Simulation summary

## V₃Mn (Cmmm)
HSE03 results
remark: without LO-TO splitting
maximum zone-center phonon frequency (no LO-TO splitting): 294 cm^-1

## Cu₂CdVS₂Se₂ (Fmm2)
PBEsol results
remark: without LO-TO splitting
maximum zone-center phonon frequency (no LO-TO splitting): 408 cm^-1

## TiAgAl (P6₃/mmc), keeping the TiPdAl lattice
HSE06 results
remark: without LO-TO splitting
maximum zone-center phonon frequency (no LO-TO splitting): 315 cm^-1

## HgBe₃S₂Se₂ (Pmm2), +0.8% isotropic strain within the (001) plane
r²SCAN results
remark: without LO-TO splitting
maximum zone-center phonon frequency (no LO-TO splitting): 589 cm^-1